Formula	Space group	System	Functional	Result	measured
CrO4Ta	Cmmm	-	r²SCAN+U+rVV10	density 7.62 g/cm³; energy above competing phases 24 meV/atom	-
As3Ca	P-1	-	r²SCAN+rVV10	density 4.78 g/cm³; energy above competing phases -32 meV/atom; cohesive energy 3.54 eV/atom; states at Fermi level 0.02 per eV per atom	density = 4.78 g/cm³ (CaP3 type, X-ray density, X-ray diffraction)
GaMnPt	Ima2	-	r2SCAN	density 11.56 g/cm³; energy above competing phases 64 meV/atom; cohesive energy 4.51 eV/atom; states at Fermi level 0.34 per eV per atom	-
Fe2Mn4O7Zn	C2/m	-	r²SCAN+U	density 5.71 g/cm³; energy above competing phases 39 meV/atom	-
Mn3Si	P63/mmc	-	PBE	density 6.99 g/cm³; energy above competing phases 62 meV/atom; cohesive energy 4.31 eV/atom; states at Fermi level 0.79 per eV per atom	Mn3Si (β): density = 6.6 g/cm³ (high-temperature form)
ScMgPd2	Fm-3m	-	r2SCAN	density 6.95 g/cm³; energy above competing phases -18 meV/atom; cohesive energy 4.32 eV/atom; states at Fermi level 0.57 per eV per atom	-
CMoTa	P3m1	NSP calculation	r2SCAN	density 12.18 g/cm³; cohesive energy 7.48 eV/atom; states at Fermi level 0.34 per eV per atom	-
CuNiO2	R-3m	-	r2SCAN	density 6.21 g/cm³; energy above competing phases 31 meV/atom; cohesive energy 4.50 eV/atom; states at Fermi level 0.45 per eV per atom	-
Li2IrGa	F-43m	-	r2SCAN	density 8.74 g/cm³; cohesive energy 3.73 eV/atom; states at Fermi level 0.27 per eV per atom	-
AuCl8FeLi4	Cmmm	-	r²SCAN+U	density 3.23 g/cm³	-
AgLuSe2	P212121	-	r2SCAN	density 7.65 g/cm³; energy above competing phases 6 meV/atom; cohesive energy 4.42 eV/atom	density = 7.64 g/cm³ (orthorhombic, AgErSe2 type, X-ray density)
BaO6Ta2	Imma	-	PBE	density 6.56 g/cm³; energy above competing phases 106 meV/atom; cohesive energy 7.01 eV/atom	BaO6Ta2 (hexagonal, P6/mmm): density = 7.65 g/cm³ (experimental density)
Br6CeRb2	Fm-3m	-	r²SCAN+rVV10	density 4.13 g/cm³; energy above competing phases 6 meV/atom; cohesive energy 3.58 eV/atom	-
NaTcO3	Pnma	-	PBE	density 4.95 g/cm³; energy above competing phases -5 meV/atom; cohesive energy 5.08 eV/atom; states at Fermi level 0.35 per eV per atom	-
BaP2Sn2	P63/mmc	NSP calculation	r2SCAN	density 5.24 g/cm³; cohesive energy 3.64 eV/atom; states at Fermi level 0.01 per eV per atom	-
LuNaO2	R-3m	-	PBE	density 7.07 g/cm³; energy above competing phases -128 meV/atom; cohesive energy 5.65 eV/atom	-
Ba2IrO6Y	Fm-3m	-	r2SCAN	density 7.42 g/cm³; energy above competing phases -68 meV/atom; cohesive energy 5.87 eV/atom; states at Fermi level 0.30 per eV per atom	-
LiCoPdF6	P42nm	-	r2SCAN	density 4.57 g/cm³; cohesive energy 3.89 eV/atom	-
Al2As2Cs2O7	Imm2	-	r2SCAN	density 3.94 g/cm³; energy above competing phases -44 meV/atom; cohesive energy 4.94 eV/atom	-
Ge4Li18O17	I-4	-	r2SCAN	density 3.08 g/cm³; energy above competing phases 54 meV/atom; cohesive energy 4.45 eV/atom	-
trevorite (Fe2NiO4)	-	-	r2SCAN	density 5.26 g/cm³; energy above competing phases 167 meV/atom; cohesive energy 5.03 eV/atom	density = 5.38 g/cm³ (spinel, 298 K)
Ag3Au5S4	P1	-	r²SCAN+rVV10	density 10.09 g/cm³; energy above competing phases 32 meV/atom; cohesive energy 3.48 eV/atom	-
GaGeY3	Pmc21	-	r2SCAN	density 5.45 g/cm³; energy above competing phases 34 meV/atom; cohesive energy 4.60 eV/atom; states at Fermi level 0.25 per eV per atom	-
BeUN2	P4/mmm	-	r2SCAN	density 11.00 g/cm³; cohesive energy 5.90 eV/atom; states at Fermi level 0.408 per eV per atom	-
MnPV	Pnma	-	r2SCAN	density 6.34 g/cm³; energy above competing phases -39 meV/atom; cohesive energy 4.52 eV/atom; states at Fermi level 0.60 per eV per atom	-
Ni3S8Zr4	Cm	-	r2SCAN	density 4.88 g/cm³; energy above competing phases -2 meV/atom; cohesive energy 5.49 eV/atom	-
NaGaGeAs2	P63mc	-	r2SCAN	density 4.53 g/cm³; cohesive energy 3.11 eV/atom	-
KCuF4	I4/mcm	-	r2SCAN	density 3.23 g/cm³; energy above competing phases 34 meV/atom; cohesive energy 3.53 eV/atom	-
NiO6SrTe	P312	-	r²SCAN+U	density 5.17 g/cm³; energy above competing phases 2 meV/atom	-
BLi2N3Sr2	R-3m	-	r²SCAN+rVV10	density 3.54 g/cm³; energy above competing phases 74 meV/atom; cohesive energy 4.42 eV/atom	-
2H-LiNbS2	-	-	r²SCAN+rVV10	density 4.34 g/cm³; energy above competing phases -66 meV/atom; cohesive energy 5.16 eV/atom	-
WMoCl6	P-31m	-	r²SCAN+U+rVV10	density 4.03 g/cm³	-